DFT results

Q: What does HSE06 on r²SCAN geometries give for an In atom (bonded to 4 O; 3.61 Å from the defect) at an O vacancy holding one H (charge +1; as H on metal; the missing O was bonded to 3 In and 1 Zn; nearest metals In at 2.1 Å, In at 2.2 Å, In at 2.5 Å, Zn at 2.7 Å and In at 3.6 Å) in amorphous In-Zn oxide (In:Zn = 2:1) (remark: such values missed their lab check, which had only other elements; a learned potential made the glass; includes a lasting rearrangement of the glass; the sign means little, as η is near 1)?
A: The indium-115 quadrupolar coupling C_Q is -268 MHz.

Task: estimate the LAK on r²SCAN geometries result for an In atom (with a share of the trapped electrons; neighbours O at 2.05, 2.09, 2.15 and 2.23 Å; nearest metal In at 2.91 Å; 2.16 Å from the defect) at an O vacancy with one H 2.6 Å away (charge -1; as H on metal; the missing O was bonded to 3 In and 1 Ga; the metals nearest to the vacant site are In at 1.7 Å, Ga at 2.2 Å, In at 2.2 Å, Ga at 2.5 Å and Ga at 3.5 Å) in amorphous ternary oxide containing indium and gallium in a mole ratio of 2 to 1 (remark: such values missed their lab check, which had only other elements; a learned potential made the glass; metals trap two of the electrons, and in HSE06 such forms are almost never as stable as charge +1; the sign means little, as η is near 1).
Answer: indium-115 quadrupolar coupling C_Q 137 MHz and EFG asymmetry parameter η 0.90

Task: estimate the r²SCAN result for an In atom (bonded to 5 O; 3.62 Å from the defect) at an O vacancy holding two H (charge 0; as two H on metals; the missing O was bonded to 2 Ga and 1 Zn; nearest metals Ga at 1.6 Å, Ga at 2.1 Å, Zn at 2.1 Å, Ga at 3.2 Å and In at 3.5 Å) in amorphous In-Ga-Zn oxide (In:Ga:Zn = 10:1:1) (remark: such values missed their lab check, which had only other elements; a learned potential made the glass; includes a lasting rearrangement of the glass).
Answer: indium-115 quadrupolar coupling C_Q -268 MHz and EFG asymmetry parameter η 0.48

Q: What does HSE06 on r²SCAN geometries give for an In atom (bonded to 6 O at 2.06 to 2.29 Å) in amorphous In-Ga oxide (In:Ga = 1:1) (defect-free, quenched sample 7) (remark: such values missed their lab check, which had only other elements; a learned potential made the glass)?
A: The indium-115 quadrupolar coupling C_Q is 75 MHz.

Task: estimate the HSE06 on r²SCAN geometries result for an In atom (bonded to 6 O; to 5 O without the defect; 3.84 Å from the defect) at an O vacancy holding one H (charge -1; as H on metal; the missing O was bonded to 3 In; nearest metals In at 1.7 Å, In at 2.0 Å, In at 2.3 Å, In at 2.9 Å and Zn at 3.4 Å) in amorphous ternary oxide containing indium and zinc in a mole ratio of 5 to 1 (remark: such values missed their lab check, which had only other elements; a learned potential made the glass; the structure isn't a minimum in HSE06; it may ionize in a larger cell; metals trap two of the electrons, and in HSE06 such forms are almost never as stable as charge +1).
Answer: indium-115 quadrupolar coupling C_Q -179 MHz